First-principles data

Compound & Space group & Case & Theory & Remark & Result \\
\hline
Ti3CrN4 & Pm-3m & - & PBEsol & - & formation energy -1.58 eV/atom \\
monoclinic Ba$_{2}$CoI$_{6}$ & C2/m, No. 12 & - & SCAN+rVV10 & - & largest spin moment on one atom 2.550 μB \\
G-phase Al$_{12}$Mn & - & - & PBEsol & - & volume 15.7 Å³/atom \\
NbW3 & Immm & at 8 GPa & BLYP & - & volume 16.7 Å³/atom \\
monoclinic Br$_{3}$Zn & C2, No. 5 & - & WC & doubtful & mean electron effective mass 1.47 m_e \\
trigonal N$_{4}$Ru$_{3}$W & P3m1, No. 156 & - & PBEsol & - & bulk modulus 278 GPa \\
cubic NiSbTi & F$\bar{4}$3m, No. 216 & - & MS2 & - & density of states within about 0.2 eV of the Fermi level 0.826 states/eV per atom; mean Fermi velocity 3.099 10⁵ m/s \\
orthorhombic HLiO$_{3}$Pr$_{2}$ & Immm, No. 71 & - & HSE06 & - & largest spin moment on one atom 1.897 μB \\
ilmenite-type zinc metagermanate & - & on the lattice of ZnTiO3 & HSE06 & - & calculated smallest direct gap 4.121 eV \\
La4Cu4O4SSe3 & P4mm & - & PBEsol & - & volume 17.1 Å³/atom \\
monoclinic magnesium pyrovanadate & C2/m, No. 12 & -1.5% biaxial strain in the (100) plane, other dimensions held & revM11 & - & calculated smallest direct gap 9.914 eV \\
tetragonal Pd$_{2}$RuSc$_{3}$ & P4/mmm, No. 123 & - & PBEsol+DMFT & - & calculated band gap 0.00 eV \\
cubic Ni$_{2}$SbZn & Fm$\bar{3}$m, No. 225 & - & HSE06 & - & calculated band gap 0.00 eV \\
BaCaBi2O4I2 & Amm2 & - & PBEsol & - & transverse speed of sound in a polycrystal 1.805 km/s; elastic Debye temperature 211.2 K \\
tetragonal ferrous sulfide & P4/nmm, No. 129 & +1% uniaxial strain along [100] & HSE06+D3(BJ) & without LO-TO splitting & highest zone-center phonon frequency 462 cm-1 \\
HfCu4Zn & F-43m & - & r2SCAN & - & lattice constant a 6.846 Å; density 10.31 g/cm³; mean distance to the nearest neighbour 2.555 Å \\